Simulation summary

crystal, case, theory, remark, enthalpy at 298 K with respect to the infinitely separated reactants [kJ/mol]
encounter complex of RhCl(PF3)2 and NH3 en route to the oxidative-addition product RhH(NH2)Cl(PF3)2 in the gas phase, 2S+1 = 1, r²SCAN-D4//ωB97X-D3(BJ), not checked against measurements, -149.2
intermediate of the gas-phase reaction HfCp2Cl2 + HOSiH2OSiH2OH → Hf(OSiH2OSiH2OH)CpCl2 + CpH, "singlet, whose only reacting bonds are the old H-O and the new Hf-O and the new H-C; path: direct proton transfer from the second OH; second reactant: a molecular model of a pair of neighbouring silanols; surface modeled: silica", r²SCAN-D4//ωB97X-D3(BJ), not checked against measurements, -71.0
the reactant complex of the gas-phase reaction Ru(cymene) + Si(OH)4 → RuH(OSi(OH)3)(cymene), "triplet; second reactant: a molecular model of a silanol, in a model with no Si-H; surface modeled: silica; cymene: p-cymene", PBE0-D3(BJ)//ωB97X-D3(BJ) (ωB97X-V for some structures), not checked against measurements, -72.2
prereaction complex for the ligand exchange SiHCl3(g) + AlI3(g) → SiHCl2I(g) + AlClI2(g), 2S+1 = 1, PBE0-D3(BJ)//ωB97X-D3(BJ), not checked against measurements, -31.8
reactant complex of the gas-phase reaction Ru(chd)(CO)2 + Si(OH)3(Si(OH)3) → Ru(Si(OH)3)2(chd)(CO)2, "singlet; second reactant: a molecular model of an oxygen vacancy, which is an Si-Si bond; surface modeled: silica; chd: 1,3-cyclohexadiene", PW6B95-D3(BJ)//ωB97X-D3(BJ), not checked against measurements, -67.7
an intermediate of the gas-phase ligand exchange BF3 + BCl3 → BClF2 + BCl2F, "singlet, with both the old and the new bonds", r²SCAN-D4//ωB97X-D3(BJ), not checked against measurements, 55.0
the reactant complex of the gas-phase ligand exchange RhCl3 + Al(C2H5)3 → Rh(C2H5)Cl2 + Al(C2H5)2Cl, singlet, PW6B95-D3(BJ)//ωB97X-D3(BJ), not checked against measurements; a ground state's spin is unsure, -131.6
the reactant complex of the gas-phase abstraction Ni(dmap)2 + OH → Ni(CH3N(CH3)CHCH(CH3)O)(dmap) + H2O, doublet; dmap: 1-dimethylamino-2-propoxide, PW6B95-D3(BJ)//ωB97X-D3(BJ), not checked against measurements, -140.2
product complex of the gas-phase ligand exchange Nb((CH3)3CN)(N(CH3)2)3 + Al(CH3)3 → Nb((CH3)3CN)(N(CH3)2)2(CH3) + Al(N(CH3)2)(CH3)2, 2S+1 = 1, ωB97M-V//ωB97X-D3(BJ), not checked against measurements, -163.7
the reactant complex of the gas-phase reaction CH3CH2SH + Si(O)(OSiH3)2 → Si(OH)(OSiH3)2(SCH2CH3), "singlet; second reactant: a molecular model of a silanone, which is an Si=O; surface modeled: silica", PBE0-D3(BJ)//ωB97X-D3(BJ), not checked against measurements, -94.1
an intermediate of the gas-phase ligand exchange InCl3 + AlI3 → InCl2I + AlClI2, "singlet, with both the old and the new bonds", PW6B95-D3(BJ)//ωB97X-D3(BJ), not checked against measurements, -131.4
the product complex of the gas-phase ligand exchange InCl3 + AlH3 → InHCl2 + AlH2Cl, singlet, ωB97M-V//ωB97X-D3(BJ), not checked against measurements, -204.4
an intermediate of the gas-phase silylation RhCl(CO)2 + SiH4 → Rh(SiH3)(CO)2 + HCl, "singlet, whose only reacting bonds are the old Rh-Cl and the new Rh-Si, off the path", r²SCAN-D4//ωB97X-D3(BJ), not checked against measurements, -78.7
entrance-channel complex for gas-phase formation of Nb(SiH2I)I4 from NbI5 and SiH2 by insertion, 2S+1 = 1, PW6B95-D3(BJ)//ωB97X-D3(BJ), not checked against measurements, -150.5
product complex of the gas-phase protolysis Ni(CH2CHCH2)Cp + HCl → Ni(CH2CHCH2)Cl + CpH, 2S+1 = 1, PBE0-D3(BJ)//ωB97X-D3(BJ), not checked against measurements, -39.0
product complex for the gas-phase ligand-exchange reaction InF3 + SiH2Cl2 → InClF2 + SiH2ClF, 2S+1 = 1, PBE0-D3(BJ)//ωB97X-D3(BJ), not checked against measurements, -163.6
the product complex of the gas-phase reaction Hf(CH3O)(MeCp)2(CH3) + Si(NH2)4 → Hf(MeCp)2(CH3)(NH2) + Si(NH2)3(OCH3), singlet; second reactant: a molecular model of an amino group; surface modeled: silicon nitride, PBE0-D3(BJ)//ωB97X-D3(BJ), not checked against measurements, -19.8
pre-reaction complex for the gas-phase abstraction reaction TiBr4 + CH3 → TiBr3 + CH3Br, calculated as a doublet, r²SCAN-D4//ωB97X-D3(BJ), not checked against measurements, -0.7
pre-reaction complex for the gas-phase abstraction reaction Al(CH3)2Cl + CH3 → Al(CH2)(CH3)Cl + CH4, calculated as a doublet, PW6B95-D3(BJ)//ωB97X-D3(BJ), not checked against measurements, -33.3
an intermediate of the gas-phase ligand exchange Cu(Me-amd) + Al(CH3)3 → Cu(CH3) + Al(Me-amd)(CH3)2, "singlet, with both the old and the new bonds; Me-amd: N,N'-dimethylacetamidinate", PW6B95-D3(BJ)//ωB97X-D3(BJ), not checked against measurements, -244.1
reactant complex of the gas-phase reaction Ru(cymene) + Si(OH)(NH2)3 → RuH(OSi(NH2)3)(cymene), triplet; second reactant: a molecular model of a silanol on nitride; surface modeled: silicon nitride; cymene: p-cymene, ωB97M-V//ωB97X-D3(BJ) (ωB97X-V for some structures), not checked against measurements, -115.7
intermediate in the gas-phase ligand-exchange reaction NbCl5 + Al(CH3)3 → Nb(CH3)Cl4 + Al(CH3)2Cl, "singlet state, old and new bonds both present", ωB97M-V//ωB97X-D3(BJ), not checked against measurements, -80.9
product complex of the gas-phase protolysis Hf(N(CH3)2)4 + HCl → Hf(N(CH3)2)3Cl + HN(CH3)2, 2S+1 = 1, r²SCAN-D4//ωB97X-D3(BJ), not checked against measurements, -180.6
entrance-channel complex of the gas-phase RhCl(PF3)2 + CH3OH → Rh(CH3O)(PF3)2 + HCl protolysis, 2S+1 = 1, PBE0-D3(BJ)//ωB97X-D3(BJ), not checked against measurements, -108.2